Calculated properties

* gaseous LaCl3(thf)⁻, doublet, anion of: trichloro(tetrahydrofuran)lanthanum: ωB97X-D3(BJ) Hirshfeld spin population on the tetrahydrofuran ligand 0.08